ordered AgIn0.125Al0.875Te2 (space group I-4) by HSEsol => formation energy -0.5 eV per atom